Simulation summary

gaseous WCp(CO)(NO)⁺, doublet, cation of: carbonyl(cyclopentadienyl)(nitrosyl)tungsten by PBE0-D3(BJ)//ωB97X-D3(BJ) => E_elec(S = 3/2) − E_elec(S = 1/2) 0.34 eV
Ru(EtCp)2 adsorbed on amorphous Si2N2O with 1.7 NH2, 3.4 OH and 3.4 NH per nm², coverage 0.85 per nm², intact by HSE06-D3//r2SCAN+rVV10 (remark: not checked against measurements; one small patch, and a learned potential made the glass; the surface is metastable, as it has a lower form) => adsorbate binding energy Eb (more negative = stronger binding) -0.96 eV
Al(CH3)2Cl on mono-H-terminated Si(100)-2×1 (one H per dimer atom), coverage 0.85 per nm², intact by HSE06-D3//r2SCAN+rVV10 (remark: not checked against measurements; counts from the monomer, though the vapour can be largely dimers) => adsorbate binding energy Eb (more negative = stronger binding) -0.74 eV
gaseous trimethoxyborane (B(OMe)3), O atom (bonded to B and C; one of 3 alike), isolated molecule by HSE06 ΔSCF on r2SCAN+rVV10 geometries => oxygen 1s ionisation energy referred to the vacuum level and calibrated against one measured line 538.33 eV, ΔBE(O 1s) vs. gas-phase H2O (reference O bonded to 2 H) -1.57 eV